{"formula": "TaGe2", "sg": "P6222", "xc": "r²SCAN", "electronic density of states near the Fermi level (within about 0.4 eV) [states/eV per atom]": 0.307}